Calculated properties

Nd2S2Te [P-3m1, no. 164] by r²SCAN+rVV10 shifted to the HSE06 gap → refractive index at long wavelengths 2.63, electronic permittivity 6.91, refractive index at 589 nm 2.84, birefringence at long wavelengths 0.042, birefringence at 589 nm 0.066, onset of direct absorption at 1 per μm 2.89 eV
Na2Ag2ThS4 [C2/m] by r²SCAN shifted to the HSE06 gap → refractive index at long wavelengths 2.33, electronic permittivity 5.45, refractive index at 589 nm 2.48, birefringence at long wavelengths 0.152, birefringence at 589 nm 0.198, onset of direct absorption at 1 per μm 2.86 eV
Ga3N3OZn [P1, no. 1] by r²SCAN shifted to the HSE06 gap → refractive index at long wavelengths 2.19, electronic permittivity 4.81, refractive index at 589 nm 2.29, birefringence at long wavelengths 0.031, birefringence at 589 nm 0.074, onset of direct absorption at 1 per μm 1.91 eV
Hg2PCl2 [C2/m] by r²SCAN+rVV10 shifted to the HSE06 gap → refractive index at long wavelengths 2.46, electronic permittivity 6.04, refractive index at 589 nm 2.62, birefringence at long wavelengths 0.106, birefringence at 589 nm 0.133, Abbe number 12
CaCr2HK3O8 [C2/m, no. 12] by r²SCAN+U shifted to the HSE06 gap → refractive index at long wavelengths 1.79, electronic permittivity 3.21, refractive index at 589 nm 1.85, birefringence at long wavelengths 0.075, birefringence at 589 nm 0.094, onset of direct absorption at 1 per μm 2.51 eV
CaCl9Cs3Pb2 [P-3m1, no. 164] by r²SCAN shifted to the HSE06 gap + spin-orbit coupling → refractive index at long wavelengths 1.82, electronic permittivity 3.33, refractive index at 589 nm 1.89, birefringence at long wavelengths 0.001, birefringence at 589 nm 0.001, Abbe number 16
SrPbCr2O8 [P-3m1] by r²SCAN shifted to the HSE06 gap → refractive index at long wavelengths 2.06, electronic permittivity 4.24, refractive index at 589 nm 2.17, birefringence at long wavelengths 0.012, birefringence at 589 nm 0.009, Abbe number 12
Ag2O2Pd [C2/m, no. 12] by r²SCAN shifted to the HSE06 gap → refractive index at long wavelengths 3.15, electronic permittivity 9.91, refractive index at 589 nm 4.10, birefringence at long wavelengths 0.189, birefringence at 589 nm 0.705, onset of direct absorption at 1 per μm 1.94 eV
Ca3N6PuTb2 [C2/m, no. 12] by r²SCAN shifted to the HSE06 gap → refractive index at long wavelengths 2.70, electronic permittivity 7.28, refractive index at 589 nm 2.87, birefringence at long wavelengths 0.171, birefringence at 589 nm 0.269, onset of direct absorption at 1 per μm 1.72 eV
CuHgSeBr [Pmma] by r²SCAN+rVV10 shifted to the HSE06 gap → refractive index at long wavelengths 2.54, electronic permittivity 6.46, refractive index at 589 nm 2.94, birefringence at long wavelengths 0.360, birefringence at 589 nm 0.711, onset of direct absorption at 1 per μm 2.02 eV
AlMoO9P2 [P4/ncc, no. 130] by r²SCAN+U shifted to the HSE06 gap → refractive index at long wavelengths 1.74, electronic permittivity 3.04, refractive index at 589 nm 1.78, birefringence at long wavelengths 0.066, birefringence at 589 nm 0.069, Abbe number 32
F6RaV [C2/m, no. 12] by r²SCAN+U shifted to the HSE06 gap → refractive index at long wavelengths 1.60, electronic permittivity 2.58, refractive index at 589 nm 1.62, birefringence at long wavelengths 0.032, birefringence at 589 nm 0.034, Abbe number 48
C6H6N2O [P21/c, no. 14] by r²SCAN+rVV10 shifted to the HSE06 gap → refractive index at long wavelengths 1.74, electronic permittivity 3.04, refractive index at 589 nm 1.78, birefringence at long wavelengths 0.264, birefringence at 589 nm 0.286, Abbe number 28
CaIrO4 [Pc, no. 7] by r²SCAN shifted to the HSE06 gap → refractive index at long wavelengths 3.52, electronic permittivity 12.4, refractive index at 589 nm 2.75, birefringence at long wavelengths 0.698, birefringence at 589 nm 2.671, onset of direct absorption at 1 per μm 1.09 eV
Cs4PuS4 [I-42m, no. 121] by r²SCAN+rVV10 shifted to the HSE06 gap → refractive index at long wavelengths 1.97, electronic permittivity 3.89, refractive index at 589 nm 2.18, birefringence at long wavelengths 0.023, birefringence at 589 nm 0.056, onset of direct absorption at 1 per μm 2.38 eV
F13KSb4 [I-4, no. 82] by r²SCAN shifted to the HSE06 gap → refractive index at long wavelengths 1.64, electronic permittivity 2.69, refractive index at 589 nm 1.66, birefringence at long wavelengths 0.028, birefringence at 589 nm 0.031, Abbe number 40
SrPb2Se3 [Immm] by r²SCAN shifted to the HSE06 gap + spin-orbit coupling → refractive index at long wavelengths 3.45, electronic permittivity 11.9, refractive index at 589 nm 4.01, birefringence at long wavelengths 0.449, birefringence at 589 nm 0.266, onset of direct absorption at 1 per μm 1.19 eV
Br3CuLi2 [Imm2, no. 44] by r²SCAN shifted to the HSE06 gap → refractive index at long wavelengths 1.76, electronic permittivity 3.11, refractive index at 589 nm 1.80, birefringence at long wavelengths 0.019, birefringence at 589 nm 0.024, Abbe number 32
Ni2O14P4Si [C2/c, no. 15] by r²SCAN+U shifted to the HSE06 gap → refractive index at long wavelengths 1.62, electronic permittivity 2.63, refractive index at 589 nm 1.63, birefringence at long wavelengths 0.028, birefringence at 589 nm 0.029, Abbe number 74
AlCdSSb [R3m, no. 160] by r²SCAN+rVV10 shifted to the HSE06 gap → refractive index at long wavelengths 2.72, electronic permittivity 7.37, refractive index at 589 nm 3.02, birefringence at long wavelengths 0.027, birefringence at 589 nm 0.124, onset of direct absorption at 1 per μm 2.06 eV
C6H14Cl2N2O2Zn [P-1, no. 2] by r²SCAN+rVV10 shifted to the HSE06 gap → refractive index at long wavelengths 1.62, electronic permittivity 2.62, refractive index at 589 nm 1.64, birefringence at long wavelengths 0.117, birefringence at 589 nm 0.125, Abbe number 46
Ba2O10TeV2 [Pbca, no. 61] by r²SCAN shifted to the HSE06 gap → refractive index at long wavelengths 2.04, electronic permittivity 4.18, refractive index at 589 nm 2.10, birefringence at long wavelengths 0.033, birefringence at 589 nm 0.035, Abbe number 23
Co2MgNa3O6 [C2, no. 5] by r²SCAN+U shifted to the HSE06 gap → refractive index at long wavelengths 2.17, electronic permittivity 4.69, refractive index at 589 nm 2.31, birefringence at long wavelengths 0.244, birefringence at 589 nm 0.313, Abbe number 8.9
C12H26Cl2N2O2 [P-1, no. 2] by r²SCAN+rVV10 shifted to the HSE06 gap → refractive index at long wavelengths 1.62, electronic permittivity 2.63, refractive index at 589 nm 1.63, birefringence at long wavelengths 0.018, birefringence at 589 nm 0.019, Abbe number 66